Simulation summary

HfN (P63/mmc)
functional: GGA-PBEsol
density of states within about 0.2 eV of the Fermi energy: 0.254 states/eV per atom
arithmetic mean of the Voigt and Reuss shear moduli: 174.9 GPa
E_VRH: 436.0 GPa
elastic stiffness constant C11: 556.1 GPa
elastic stiffness constant C12: 155.9 GPa
elastic stiffness constant C13: 142.3 GPa
experiment: HfN (Fm-3m): shear modulus 141 GPa (isotropic average); HfN (rock salt, Fm-3m): Young's modulus 498 GPa (orientation average from single-crystal elastic constants)

MnPtNi₂ (#47)
functional: GGA-PBE
density of states within about 0.2 eV of the Fermi energy: 1.237 states/eV per atom
⟨v_F⟩: 2.265 10⁵ m/s
spin polarization ratio near the Fermi energy: -15.33 %
maximum local spin moment: 3.456 μB

AuIn₂Sn₂ (#139), with the lattice vectors of CuIn₂Sn₂
functional: GGA-PBEsol
density of states within about 0.2 eV of the Fermi energy: 0.402 states/eV per atom

Cd₂CrGe₂ (#44), with the lattice vectors of Hg₂CrGe₂
functional: BLYP
density of states within about 0.2 eV of the Fermi energy: 0.389 states/eV per atom
spin polarization ratio near the Fermi energy: 13.71 %
maximum local spin moment: 4.018 μB

ordered Na₀.₅Li₀.₅FeSb (#99)
functional: GGA-PBEsol
density of states within about 0.2 eV of the Fermi energy: 0.486 states/eV per atom
maximum local spin moment: 2.292 μB

MoRu₂Al (#225)
functional: GGA-PBEsol
density of states within about 0.2 eV of the Fermi energy: 0.907 states/eV per atom
⟨v_F⟩: 2.546 10⁵ m/s
arithmetic mean of the Voigt and Reuss shear moduli: 96.28 GPa
E_VRH: 257.8 GPa
elastic stiffness constant C11: 359.3 GPa
elastic stiffness constant C12: 219.6 GPa

LiAg₃Pd₂H₄ (#38), -1% axial strain in the [100] direction
functional: MS2
density of states within about 0.2 eV of the Fermi energy: 0.127 states/eV per atom

Li₂AgIn (#216)
functional: vdW-DF-cx
density of states within about 0.2 eV of the Fermi energy: 0.324 states/eV per atom
⟨v_F⟩: 10.29 10⁵ m/s